Computed values

compound  space group  case  method  remark  result
SrAgP  P63/mmc  on the lattice of BaAgP  HSE06 hybrid DFT  -  mean distance to the nearest neighbour 2.876 Å; mean distance from the Sr site to its 12 nearest neighbours 3.427 Å
CsTaF3  Pm-3m, No. 221  fixed CsVF3 cell  r2SCAN meta-GGA  -  mean distance to the nearest neighbour 2.310 Å; mean distance from the Ta site to its 6 nearest neighbours 2.133 Å
YGe2NbO8  I-4  on the lattice of ScGe2NbO8  r2SCAN meta-GGA  -  mean distance to the nearest neighbour 1.812 Å; mean distance from the Y site to its 8 nearest neighbours 2.258 Å
In3AlS6  Cm  at 6 GPa  HSE06+D3  doubtful: two programs disagree under rVV10  mean distance to the nearest neighbour 2.411 Å; longest distance from S to its first shell of neighbours 2.781 Å